Simulation summary

With DFT-PBE, we obtain for CsRbAgInCl6 (F-43m, cubic) (remark: doubtful: the cell and its end members may not have kept one structure) a mixing energy relative to Cs2AgInCl6 and Rb2AgInCl6 in the Fm-3m structure of 0.532 meV/atom.